Computed values

ordered GaP0.75As0.25 (No. 38); LDA; formation energy from the elements -0.38 eV per atom
InGa3Al2Sb6 (No. 8); SCAN (remark: doubtful: it includes the strain energy of another functional's geometry); formation energy from the elements -0.17 eV per atom